NaAgPtF6 [P312, trigonal] / r²SCAN / lowest optical phonon frequency at Γ (imaginary shown as negative): -35.23 cm⁻¹ / average high-frequency dielectric constant: 2.532 / mean long-wavelength refractive index: 1.591 / birefringence n_∥ − n_⊥ relative to the optic axis: -0.145
CaCu4Sb2 [R-3m, rhombohedral] / PBEsol / lowest optical phonon frequency at Γ (imaginary shown as negative): 29.28 cm⁻¹